Relaxed structures from a DFT study of Ir(acac)3 adsorbed on Ir(211) precovered with 1.1 acac per nm²

They can include metastable forms and reference structures, such as a clean host or a free molecule. Learned potentials proposed many of the starting structures, and made any amorphous part.

A slab (C25H35Ir121O10), relaxed in rev-vdW-DF2 with the first 60 atoms held:
191
Lattice="13.643 0 0 -2.7286 13.3674 0 0 0 32.5" pbc="T T F"
Ir 6.822 0 6
Ir -0.273 1.337 6
Ir 6.276 2.674 6
Ir -0.819 4.01 6
Ir 5.73 5.347 6
Ir -1.364 6.684 6
Ir 5.184 8.02 6
Ir -1.91 9.357 6
Ir 4.639 10.694 6
Ir -2.456 12.031 6
Ir 2.183 0.446 6.788
Ir 8.732 1.782 6.788
Ir 1.637 3.119 6.788
Ir 8.186 4.456 6.788
Ir 1.091 5.792 6.788
Ir 7.64 7.129 6.788
Ir 0.546 8.466 6.788
Ir 7.094 9.803 6.788
Ir 0 11.139 6.788
Ir 6.549 12.476 6.788
Ir 11.187 0.891 7.575
Ir 4.093 2.228 7.575
Ir 10.642 3.565 7.575
Ir 3.547 4.901 7.575
Ir 10.096 6.238 7.575
Ir 3.002 7.575 7.575
Ir 9.55 8.912 7.575
Ir 2.456 10.248 7.575
Ir 9.004 11.585 7.575
Ir 1.91 12.922 7.575
Ir 0 0 8.363
Ir 6.549 1.337 8.363
Ir -0.546 2.674 8.363
Ir 6.003 4.01 8.363
Ir -1.091 5.347 8.363
Ir 5.457 6.684 8.363
Ir -1.637 8.02 8.363
Ir 4.912 9.357 8.363
Ir -2.183 10.694 8.363
Ir 4.366 12.031 8.363
Ir 9.004 0.446 9.151
Ir 1.91 1.782 9.151
Ir 8.459 3.119 9.151
Ir 1.364 4.456 9.151
Ir 7.913 5.792 9.151
Ir 0.819 7.129 9.151
Ir 7.367 8.466 9.151
Ir 0.273 9.803 9.151
Ir 6.822 11.139 9.151
Ir -0.273 12.476 9.151
Ir 4.366 0.891 9.938
Ir 10.914 2.228 9.938
Ir 3.82 3.565 9.938
Ir 10.369 4.901 9.938
Ir 3.274 6.238 9.938
Ir 9.823 7.575 9.938
Ir 2.729 8.912 9.938
Ir 9.277 10.248 9.938
Ir 2.183 11.585 9.938
Ir 8.732 12.922 9.938
Ir 6.797 0.006 10.721
Ir 13.335 1.334 10.715
Ir 6.25 2.669 10.718
Ir 12.793 4.004 10.723
Ir 5.703 5.344 10.721
Ir 12.252 6.68 10.715
Ir 5.154 8.011 10.715
Ir 11.708 9.357 10.716
Ir 4.61 10.69 10.711
Ir 11.152 12.019 10.718
Ir 8.159 4.449 11.449
Ir 0.524 8.463 11.449
Ir 2.142 0.436 11.456
Ir 8.707 1.789 11.457
Ir 1.604 3.112 11.454
Ir 1.057 5.791 11.462
Ir 7.616 7.125 11.453
Ir 7.062 9.797 11.451
Ir -0.032 11.136 11.461
Ir 6.524 12.473 11.451
Ir 11.191 0.894 12.294
Ir 4.095 2.224 12.259
Ir 3.551 4.927 12.28
Ir 10.103 6.231 12.269
Ir 3.009 7.577 12.328
Ir 9.558 8.919 12.291
Ir 2.46 10.253 12.284
Ir 9.015 11.568 12.321
Ir 1.92 12.895 12.286
Ir 10.65 3.567 12.351
Ir -0.544 2.672 13.128
Ir 5.995 4.011 13.142
Ir -1.081 5.348 13.12
Ir 5.466 6.689 13.145
Ir -1.622 8.021 13.117
Ir 4.911 9.365 13.108
Ir 4.373 12.035 13.1
Ir 10.906 13.364 13.106
Ir 6.557 1.341 13.159
Ir -2.163 10.691 13.152
Ir 8.965 0.441 13.757
Ir 1.879 1.77 13.781
Ir 8.427 3.148 13.786
Ir 1.344 4.431 13.762
Ir 7.863 5.772 13.76
Ir 0.809 7.149 13.776
Ir 7.302 8.478 13.762
Ir 0.243 9.791 13.773
Ir 6.811 11.137 13.771
Ir -0.307 12.493 13.774
Ir 4.257 0.904 14.494
Ir 3.726 3.504 14.483
Ir 9.724 7.557 14.521
Ir 2.666 8.91 14.549
Ir 9.216 10.215 14.549
Ir 8.635 12.898 14.547
Ir 10.834 2.202 14.623
Ir 10.288 4.93 14.583
Ir 3.19 6.192 14.586
Ir 2.133 11.592 14.603
H 5.339 11.251 16.007
H 0.112 1.566 16.341
H -0.997 7.748 16.283
O 10.828 5.726 16.371
H 6.238 6.41 16.407
C 10.607 7.068 16.39
O 3.293 9.648 16.401
C 3.226 11.059 16.364
H 4.512 12.787 16.376
H 1.044 4.225 16.458
H -0.224 5.495 16.544
O 8.986 13.28 16.456
C 11.651 1.266 16.562
C 9.188 7.492 16.58
O 9.061 9.9 16.61
H -1.031 11.362 16.602
C 4.554 11.716 16.625
H 9.513 1.153 16.683
C 10.349 1.867 16.705
H 8.121 3.403 16.68
H 3.304 4.696 16.8
H 5.601 4.815 16.83
C 3.162 5.786 16.803
C 1.986 11.677 16.784
H 8.54 6.664 16.889
C 11.754 7.89 16.908
H 11.504 8.959 16.918
C 12.935 1.904 16.993
H 12.855 2.994 16.979
C 0.717 5.135 16.981
C 1.782 6.186 16.975
H 2.029 12.752 17.004
C 8.804 8.777 17.144
C 5.668 5.856 17.174
O 1.393 7.373 17.241
C 4.314 6.481 17.323
H -0.359 12.778 17.411
C 0.884 11.018 17.457
C -0.454 11.686 17.488
C 10.064 3.029 17.603
C 8.606 3.442 17.669
H 4.82 11.585 17.685
H 12.004 7.56 17.933
H 13.152 1.587 18.03
H 0.513 4.882 18.039
O 4.284 7.587 17.965
H 8.534 4.451 18.094
H 6.211 5.918 18.128
Ir 2.622 8.724 18.086
H 6.924 8.66 18.133
O 0.971 9.905 18.071
H 8.071 2.739 18.332
O 10.905 3.555 18.321
C 7.988 8.808 18.402
H -1.013 11.399 18.389
H 8.079 9.791 18.881
H 8.272 8.005 19.096
O 3.745 10.068 19.078
O 2.002 7.758 19.738
C 3.877 10.042 20.359
H 5.781 11.02 20.423
H 4.397 12.105 20.613
C 2.391 8.089 20.919
C 4.79 11.115 20.89
C 3.264 9.141 21.24
H 2.128 6.179 21.847
H 0.722 7.245 21.957
C 1.82 7.223 22.008
H 4.897 11.063 21.979
H 3.488 9.274 22.297
H 2.145 7.545 23.003

A slab (C25H35Ir121O10), relaxed in rev-vdW-DF2 with the first 60 atoms held:
191
Lattice="13.643 0 0 -2.7286 13.3674 0 0 0 32.5" pbc="T T F"
Ir 6.822 0 6
Ir -0.273 1.337 6
Ir 6.276 2.674 6
Ir -0.819 4.01 6
Ir 5.73 5.347 6
Ir -1.364 6.684 6
Ir 5.184 8.02 6
Ir -1.91 9.357 6
Ir 4.639 10.694 6
Ir -2.456 12.031 6
Ir 2.183 0.446 6.788
Ir 8.732 1.782 6.788
Ir 1.637 3.119 6.788
Ir 8.186 4.456 6.788
Ir 1.091 5.792 6.788
Ir 7.64 7.129 6.788
Ir 0.546 8.466 6.788
Ir 7.094 9.803 6.788
Ir 0 11.139 6.788
Ir 6.549 12.476 6.788
Ir 11.187 0.891 7.575
Ir 4.093 2.228 7.575
Ir 10.642 3.565 7.575
Ir 3.547 4.901 7.575
Ir 10.096 6.238 7.575
Ir 3.002 7.575 7.575
Ir 9.55 8.912 7.575
Ir 2.456 10.248 7.575
Ir 9.004 11.585 7.575
Ir 1.91 12.922 7.575
Ir 0 0 8.363
Ir 6.549 1.337 8.363
Ir -0.546 2.674 8.363
Ir 6.003 4.01 8.363
Ir -1.091 5.347 8.363
Ir 5.457 6.684 8.363
Ir -1.637 8.02 8.363
Ir 4.912 9.357 8.363
Ir -2.183 10.694 8.363
Ir 4.366 12.031 8.363
Ir 9.004 0.446 9.151
Ir 1.91 1.782 9.151
Ir 8.459 3.119 9.151
Ir 1.364 4.456 9.151
Ir 7.913 5.792 9.151
Ir 0.819 7.129 9.151
Ir 7.367 8.466 9.151
Ir 0.273 9.803 9.151
Ir 6.822 11.139 9.151
Ir -0.273 12.476 9.151
Ir 4.366 0.891 9.938
Ir 10.914 2.228 9.938
Ir 3.82 3.565 9.938
Ir 10.369 4.901 9.938
Ir 3.274 6.238 9.938
Ir 9.823 7.575 9.938
Ir 2.729 8.912 9.938
Ir 9.277 10.248 9.938
Ir 2.183 11.585 9.938
Ir 8.732 12.922 9.938
Ir 13.338 1.336 10.725
Ir 6.253 2.673 10.716
Ir 12.795 4.004 10.72
Ir 5.704 5.343 10.719
Ir 12.25 6.674 10.717
Ir 5.152 8.018 10.725
Ir 11.71 9.356 10.715
Ir 4.61 10.688 10.719
Ir 11.162 12.028 10.719
Ir 4.063 13.357 10.718
Ir 2.146 0.442 11.455
Ir 8.697 1.773 11.461
Ir 1.608 3.116 11.454
Ir 8.161 4.457 11.455
Ir 1.06 5.783 11.457
Ir 7.603 7.125 11.452
Ir 0.511 8.457 11.46
Ir 7.065 9.8 11.454
Ir -0.025 11.14 11.454
Ir 6.517 12.467 11.456
Ir 11.2 0.854 12.305
Ir 4.095 2.232 12.264
Ir 10.645 3.561 12.262
Ir 3.552 4.897 12.3
Ir 10.101 6.273 12.297
Ir 3.014 7.538 12.302
Ir 9.552 8.917 12.262
Ir 2.46 10.245 12.262
Ir 9.011 11.584 12.3
Ir 1.914 12.954 12.296
Ir 6.55 1.337 13.12
Ir 6.017 4.015 13.114
Ir 12.538 5.351 13.138
Ir 5.465 6.676 13.138
Ir -1.635 8.022 13.12
Ir 4.916 9.354 13.15
Ir -2.172 10.7 13.114
Ir 4.35 12.034 13.14
Ir -2.722 13.361 13.139
Ir -0.542 2.671 13.156
Ir 8.982 0.445 13.785
Ir 1.872 1.768 13.765
Ir 8.435 3.117 13.779
Ir 1.299 4.465 13.771
Ir 7.92 5.801 13.786
Ir 0.794 7.128 13.783
Ir 7.327 8.444 13.763
Ir 0.247 9.8 13.778
Ir 6.755 11.153 13.768
Ir -0.269 12.481 13.784
Ir 10.807 2.234 14.504
Ir 3.742 3.55 14.544
Ir 10.279 4.85 14.506
Ir 2.619 8.916 14.501
Ir 9.184 10.223 14.534
Ir 2.09 11.534 14.507
Ir 4.273 0.875 14.582
Ir 3.2 6.229 14.552
Ir 9.745 7.566 14.585
Ir 8.66 12.913 14.56
H 6.731 3.213 16.278
H -1.503 10.109 16.279
O 4.672 1.551 16.425
C 4.614 2.912 16.416
O 10.191 8.298 16.408
H 5.504 9.173 16.375
C 10.049 9.656 16.405
C 3.288 3.545 16.6
O 3.274 5.954 16.621
C 8.667 10.169 16.591
O 8.607 12.581 16.627
H 5.818 4.674 16.765
H 6.756 7.133 16.764
H 11.132 11.49 16.798
H 2.509 2.842 16.926
C 5.879 3.581 16.869
H 8.247 5.33 16.877
H 7.975 9.378 16.913
C 11.266 10.403 16.878
H 4.069 8.388 17.042
C 3.191 4.865 17.249
C 8.372 11.469 17.189
C 4.957 8.988 17.312
H 4.61 9.938 17.741
H 6.061 3.329 17.93
C 8.496 5.5 17.933
C 6.683 7.245 17.85
H 11.468 10.136 17.931
H 9.484 5.991 17.963
C 5.791 8.231 18.308
H 6.594 11.448 18.328
H 8.577 4.541 18.462
C 7.683 11.509 18.515
C 7.5 6.395 18.616
C 3.026 4.949 18.731
H 2.473 5.858 19.004
H 7.876 12.468 19.014
H 2.533 4.054 19.132
H 4.027 5.021 19.196
H 7.944 10.656 19.155
O 5.609 8.58 19.536
O 7.512 6.307 19.903
H 10.642 9.379 19.92
O 8.126 8.884 20.697
H 9.929 10.743 20.8
C 10.307 9.717 20.913
Ir 6.565 7.661 21.049
O 5.032 6.375 21.289
C 9.207 8.809 21.394
H 2.209 5.711 21.537
H 11.167 9.721 21.591
H 3.498 4.557 21.962
C 4.074 6.619 22.113
C 3.046 5.521 22.227
O 5.816 9.088 22.254
C 9.431 7.977 22.5
O 7.379 6.74 22.641
C 3.901 7.786 22.873
C 4.719 8.926 22.903
H 10.404 8.072 22.979
C 8.556 7.031 23.063
H 4.194 10.989 23.114
H 2.634 5.467 23.242
H 3.018 7.811 23.512
C 4.334 10.106 23.755
H 8.965 5.168 24.033
C 8.985 6.242 24.272
H 3.414 9.924 24.322
H 5.151 10.34 24.454
H 9.989 6.518 24.611
H 8.268 6.404 25.09
